Simulation summary

Q: What does r²SCAN on HSE06 geometries give for indium-site magnesium neighboring an oxygen monovacancy in cubic In₂O₃ (charge +2, spin 1/2, on the In site with 6 O at a mean 2.19 Å, about C1 symmetry, nucleus: In with 6 O at 2.15 to 2.26 Å, 2.26 Å from the atom with the most spin)?
A: The quadrupole coupling eQVzz/h of ¹¹⁵In is 134 MHz and the net spin on the atom (in its Voronoi cell) is -0.004 electrons.